DFT results

With HSE06, we obtain for orthorhombic Ga4PAsSb2 [Pmm2, No. 25] a lattice constant a of 4.141 Å, a lattice parameter b of 8.284 Å, a unit cell dimension c of 5.858 Å, a theoretical density of 5.192 g cm⁻³, an avg. NN distance r_NN of 2.486 Å and a minimum first-shell distance around As of 2.492 Å.